Calculated properties

wurtzite AlN with Zn on 16.7% of the cation sites and Si on 16.7% of the cation sites (stress-free, one quasi-random Al32Zn8Si8N48 cell) was studied in r2SCAN+rVV10, where its mass density equals 3.803 g cm⁻³, its effective polar phonon frequency (⊥ c) equals 639 cm^-1 and its effective frequency of polar phonons polarised along c equals 603 cm^-1.

Within r2SCAN+rVV10, wurtzite-type AlN with indium substituted on 41.7% of the cation sites (stress-free, one quasi-random Al28In20N48 cell) is found to have a mass density of 5.238 g cm⁻³, an effective polar phonon frequency (⊥ c) of 565 cm^-1 and an effective frequency of polar phonons polarised along c of 533 cm^-1.

Within rev-vdW-DF2, solid C18H40Cl2N2Si4 (molecular crystal, space group P21/c, 2 formula units per primitive cell) is found to have a ρ of 1.185 g cm⁻³ and a unit cell dimension along the unique axis of 9.579 Å.

HfO2 in the tetragonal P42/nmc structure with In replacing 6.25% of the cations, charge-balanced by vacancies on 1.56% of the O sites (stress-free, one quasi-random Hf30In2O63 cell) was studied in r2SCAN+rVV10 (remark: the tetragonal cell is distorted, and is tetragonal only on average), where its mass density equals 10.292 g cm⁻³ and its effective infrared-active mode frequency equals 243 cm^-1.

Within r2SCAN+rVV10, polar orthorhombic (Pca21) HfO2 with Sc on 6.25% of the cation sites and compensating vacancies on 1.56% of the O sites ((111) film at +2% biaxial strain, one quasi-random Hf30Sc2O63 cell) is found to have a mass density of 9.879 g cm⁻³ and an effective infrared-active mode frequency of 284 cm^-1.

Within r2SCAN+rVV10, polar orthorhombic (Pca21) HfO2 with La on 12.5% of the cation sites and W on 6.25% of the cation sites (stress-free, one quasi-random Hf26La4W2O64 cell) is found to have a mass density of 9.833 g cm⁻³ and an effective infrared-active mode frequency of 274 cm^-1.

Within GGA-PBEsol, randomly placed P atoms on Si sites in TiSi2 (Fddd) (11.9 per 100 lattice sites, or 18% of the Si sites) is found to have a ρ of 4.27 g cm⁻³ and a (V − V_perfect)/V_perfect at equal number of lattice sites (uncertainty ≥ 0.5 pp) of -1.1 %.

Within r2SCAN+rVV10, P21/c Hf0.5Zr0.5O2 co-doped with 6.25% Ta on the cation sublattice and 3.12% N on the anion sublattice (stress-free, one quasi-random Hf15Zr15Ta2O62N2 cell) is found to have a mass density of 8.152 g cm⁻³ and an effective infrared-active mode frequency of 351 cm^-1.

solid W(C6H5O)6 (C6H5O has SMILES [O-]c1ccccc1) (molecular crystal, space group P21/c, 4 formula units per primitive cell) was studied in rev-vdW-DF2, where its ρ equals 1.668 g cm⁻³ and its unit cell dimension along the unique axis equals 16.109 Å.

Within r2SCAN+rVV10, the P21/c monoclinic phase of HfO2 with C dopants occupying 12.5% of cation sites (stress-free, one quasi-random Hf28C4O64 cell) is found to have a mass density of 9.138 g cm⁻³ and an effective infrared-active mode frequency of 357 cm^-1.

wurtzite-type GaN with lanthanum substituted on 33.3% of the cation sites ((0001) film at +2% biaxial strain, one quasi-random Ga32La16N48 cell) was studied in r2SCAN+rVV10, where its mass density equals 6.178 g cm⁻³, its effective polar phonon frequency (⊥ c) equals 353 cm^-1 and its effective frequency of polar phonons polarised along c equals 318 cm^-1.

monoclinic (P21/c) Hf0.5Zr0.5O2 with Gd on 6.25% of the cation sites and compensating vacancies on 1.56% of the O sites (clamped to the polar phase's (001) plane at +2% biaxial strain, in its own lowest orientation, one quasi-random Hf15Zr15Gd2O63 cell) was studied in r2SCAN+rVV10, where its mass density equals 7.882 g cm⁻³ and its effective infrared-active mode frequency equals 342 cm^-1.